Computed values

We ran PBE+U on Ca$_4$ZrMn$_3$O$_{12}$ (Amm2) and found that its largest single-site spin moment (m$_{max}$) is 3.200 μ_B.

When Pb2NiB2O6 (P21/c) is calculated with r²SCAN, the largest single-site spin moment (m$_{max}$) is 1.670 μ_B.

When AgMn$_3$O$_2$F$_6$ (P2$_1$/c) is calculated with PBE+U, the largest single-site spin moment (m$_{max}$) is 4.120 μ_B.

We ran rev-vdW-DF2 on Cu$_2$CdPbO$_4$ (P4mm) (remark: doubtful) and found that its largest single-site spin moment (m$_{max}$) is 0.109 μ_B.

We ran r²SCAN on NiBiAsO$_5$ (P-1) and found that its largest single-site spin moment (m$_{max}$) is 1.700 μ_B.

We ran GGA-PBE on YFe$_2$NiGa$_6$ (Pmmn) and found that its largest single-site spin moment (m$_{max}$) is 1.860 μ_B.

We ran r²SCAN on TiHf2NbO8 (Cmm2) and found that its largest single-site spin moment (m$_{max}$) is 0.481 μ_B.

When Rb$_2$CoBi$_2$ (Cmcm) is calculated with GGA-PBE, the largest single-site spin moment (m$_{max}$) is 1.240 μ_B.

When Y10NiHg3 (P63/mmc) is calculated with GGA-PBE, the largest single-site spin moment (m$_{max}$) is 0.000 μ_B.

When GdNbO$_4$ (I4$_1$/amd) is calculated with r²SCAN, the largest single-site spin moment (m$_{max}$) is 6.752 μ_B.

When a sheet of Zr2VWSe8 (on the lattice of Zr2VWS8) is calculated with r²SCAN (remark: doubtful), the largest single-site spin moment (m$_{max}$) is 1.442 μ_B.

When RbFe$_4$O$_5$F (C2/m) is calculated with r²SCAN, the largest single-site spin moment (m$_{max}$) is 3.850 μ_B.